First-principles data

formula & system & theory & remark & result \\
\hline
amorphous Ga$_2$O$_3$ & O atom (bonded to 3 Ga at 1.83 to 1.92 Å), melt-quench model no. 2, without defects & r2SCAN & such values missed their lab check; a learned potential made the glass & quadrupole coupling C_Q of ¹⁷O 5.20 MHz; field-gradient asymmetry η 0.62 \\
amorphous multicomponent oxide with In, Ga and Zn cations in a mole ratio of 5:1:6 & Zn atom (bonded to 4 O; 3.33 Å from the defect) at interstitial H (charge -1; as H on metal; nearest metals Zn at 1.7 Å, Zn at 1.7 Å, Zn at 1.8 Å, In at 2.9 Å and Zn at 3.3 Å) & r2SCAN & not checked against measurements; a learned potential made the glass; usually not the lowest form at this charge; includes a lasting rearrangement of the glass; without the cell's charged background, about 0.2 eV higher per unit of positive charge; with the core hole its sign may differ & initial-state Zn 1s binding-energy shift (relative to its element's mean in the defect-free film) -0.24 eV; initial-state Zn 1s binding-energy shift (relative to the same atom without the defect) 0.12 eV \\